r²SCAN-D4//ωB97X-D3(BJ) run on gaseous SiEt(NMe2)3, name: tris(dimethylamino)(ethyl)silane (remark: not checked against measurements) finished: IP_vert = 6.94 eV, IE_ad = 6.72 eV
ωB97M-V//ωB97X-D3(BJ) run on gaseous SnH2(CF3), name: dihydrido(trifluoromethyl)tin (remark: not checked against measurements) finished: IP_vert = 8.92 eV, IE_ad = 8.00 eV, vertical EA = 1.93 eV, EA_ad = 2.62 eV, anion vertical electron detachment energy (VEDE) = 3.14 eV